Computed values

Crystal  Symmetry  System  Theory  Remark  Result
triclinic C20H14N2O2  P-1  fluorine substitutional on oxygen, lattice site 2i, frac. coords [0.41, 0.47, 0.73]  r²SCAN+rVV10 with HSE06 band edges  further charges may be stable  transition level above valence band (+1/0) 1.55 eV; transition level below conduction band (+1/0) 1.06 eV
orthorhombic germanium diselenide  Fdd2  aluminum substitutional on germanium, Wyckoff site 8a, x = 0, y = 0, z = 0  DD-RSH-CAM  further charges may be stable  transition level above valence band (0/-1) 0.81 eV; transition level below conduction band (0/-1) 2.20 eV
orthorhombic SnInF3  Cmcm  -  r²SCAN+rVV10  -  exfoliation energy 18.6 meV/Å²; exfoliation energy 49 meV/atom; layer ionisation energy 5.46 eV; layer electron affinity 2.25 eV
B2 PdHf(100) surface  -  top layer Hf, then Pd  DFT-r2SCAN  -  work function 4.2 eV
GaInO3 II  -  self-localized electron  DFT-r2SCAN  no self-trapped carrier was found  trapping energy 0.00 eV
monoclinic Bi2Sr4O9  P21/c  nitrogen substitutional on oxygen, 4e Wyckoff site, (x, y, z) = (0.23, 0.54, 0.47)  r²SCAN with HSE06 band edges  -  zero phonon line (hole capture at charge -1) 1.94 eV; relaxation energy (hole capture at charge -1) 0.89 eV; mean phonon energy (hole capture at charge -1) 40 meV; lower bound on the Huang Rhys factor (hole capture at charge -1) 22.1; classical barrier to nonradiative capture (hole capture at charge -1) 0.31 eV; emission peak if radiative (hole capture at charge -1) 1.04 eV
hexagonal La2O3  P-3m1  Y on La's site next to Zr on La's site  PBE0  -  metastable transition level above valence band (+1/0) 5.20 eV; metastable transition level above valence band (0/-1) 5.12 eV
orthorhombic BaP10(011) surface  Cmc21  top layer 2 P, then P, from the bulk band edges  DFT-HSE06  -  ionization potential 6.2 eV
γ-boron(010) surface  -  top layer B (out of 3 B), then 2 B (out of 3 B), 2 B, 2 B, 2 B, 2 B, 3 B, 3 B and 2 B, from the bulk band edges  DFT-r2SCAN  -  ionization potential 6.0 eV
tetragonal Sc5GeS4  I4/m  sulfur diffusion via vacancies, path: the easiest  r²SCAN on a learned potential's paths  -  migration barrier 2.98 eV
orthorhombic Ba4B2ON4(100) surface  Cmce  top layer Ba, then BN2, from the bulk band edges  DFT-r2SCAN  -  electron affinity -0.2 eV
corundum-type Ta2Mg4O9  P-3c1  neutral tantalum vacancy, Ta-rich chemical potentials  DFT-r2SCAN  -  unrelaxed formation energy 19.21 eV; change of net moment 1 μB
tetragonal magnesium silver antimonide  I-4c2  silver self-interstitial  DD-RSH-CAM  -  transition level above valence band (+1/0) 0.15 eV; transition level below conduction band (+1/0) 0.00 eV
monoclinic Zn2Na2O3(010) surface  P21/c  top layer Na, then Zn  DFT-r2SCAN  -  tensile surface stress averaged over directions -0.7 N/m
silicon  -  substitutional iridium impurity  r²SCAN with HSE06 band edges  -  zero phonon line (electron capture at charge +1) 0.60 eV; relaxation energy (electron capture at charge +1) 0.17 eV; mean phonon energy (electron capture at charge +1) 35 meV; lower bound on the Huang Rhys factor (electron capture at charge +1) 4.8; classical barrier to nonradiative capture (electron capture at charge +1) 0.29 eV; emission peak if radiative (electron capture at charge +1) 0.44 eV
tetragonal cupric oxide  P42/mmc  neutral copper vacancy, Cu-rich chemical potentials  DFT-r2SCAN  -  defect formation energy 2.1 eV
BiV0.25As0.75O4  I41/a  disordered solid solution  DFT-r2SCAN  -  mixing energy -1.0 meV/atom; interaction parameter -0.031 eV per shared site; density 7.47 g/cm³; volume above Vegard's law 0.0 %
orthorhombic Ir2Y3Ge3(001) surface  Cmcm  top layer Y, then Ir  DFT-r2SCAN  -  work function 2.9 eV
α-Al2O3  R-3c  Zr on Al's site next to Zr on Al's site  DFT-HSE06  -  net spin moment (charge +2) 0 μB; net spin moment (charge +1) 1 μB; net spin moment (charge -1) 1 μB; net spin moment (charge -2) 0 μB
α-quartz silica  -  complex formed by an arsenic substitutional on silicon and a silicon vacancy  DFT-HSE06  As_Si–v_Si(-3) may not be converged  net spin moment (charge -3) 0 μB
monoclinic Pd4Fe3(001) surface  C2/m  top layer Pd, then Pd and Fe  DFT-r2SCAN  -  moment within spheres of topmost atoms (Pd) 0.32 μB; moment within spheres of topmost atoms (Fe) 3.28 μB
sinoite (disilicon dinitride oxide)  -  silicon-on-nitrogen antisite, under the most favorable growth conditions for the defect  r²SCAN with HSE06 band edges  further charges may be stable  formation energy with Fermi level at valence band top (charge +2) 2.28 eV; formation energy with Fermi level at valence band top (charge +1) 3.38 eV; formation energy with Fermi level at valence band top (charge 0) 5.05 eV; formation energy with Fermi level at valence band top (charge -1) 8.20 eV
monoclinic TaSr2N3  C2/c  tantalum self-interstitial  r²SCAN with HSE06 band edges  -  emission width at 300 K (electron capture at charge +5) 0.43 eV
tetragonal In5AgTe8  P-42m  -  r²SCAN+rVV10  -  nearest neighbours (In–Te) 2.77 Å; nearest neighbours (Ag–Te) 2.78 Å